First-principles data

formula	space group	case	method	result	expt.
YGeAsO6	P312	-	HSE06 hybrid DFT	computed band gap 6.09 eV	-
AgAl	P2_13	compare: mixture	LDA against the same mixture	energy in LDA above the mixture of its competing phases 2 meV per atom	-
KCN	Imm2	-	r2SCAN meta-GGA	density 1.59 g/cm³; energy above competing phases 123 meV/atom; cohesive energy 4.79 eV/atom	KCN (Fm-3m): density 1.56 g/cm³
BeSbAs	Pna2_1	-	r2SCAN meta-GGA	net moment 0.00 μB per atom	-
Li6BeO4	Cmcm	-	an optimally tuned hybrid (PBE-based)	computed excess of the least direct gap over the band gap, by the optimally tuned hybrid 0.00 eV; tuned share of exact exchange at short range 35.1 %; spread of the Wannier function that it's tuned on 0.90 Å²	-
LaLuSc2O6	Pmc21	-	r2SCAN meta-GGA	energy of formation -3.81 eV per atom	-
Hg2CdSe	P4/mmm	-	r2SCAN+rVV10	share of sunlight that a flat surface absorbs 46 %; plasmonic quality −ε1/ε2 at 633 nm 0.50; reflectance at 633 nm 57 %	-
K2RhC6Sb2	P-3m1	-	r2SCAN+rVV10	density 4.17 g/cm³; energy above competing phases 44 meV/atom; cohesive energy 5.62 eV/atom; states at Fermi level 0.33 per eV per atom	-
ScNi2Si2	I4/mmm	-	DFT (PBE)	energy of formation -0.80 eV per atom	-
Na3VO4	P-42_1c	-	r2SCAN meta-GGA	static permittivity 7.7	-
Sr2LaAs2	R-3m	-	a learned potential, which relaxed it where DFT didn't	volume, as a learned potential alone relaxes it 37.30 Å³ per atom; formation energy, as a learned potential alone relaxes it -1.269 eV per atom; energy above rivals, as a learned potential alone relaxes it 91 meV per atom	-
NaBi3O4Cl2	Amm2	-	r2SCAN+rVV10	lowest optical vibration at Γ 79 cm⁻¹; highest vibration at Γ, with the longitudinal shift 588 cm⁻¹	-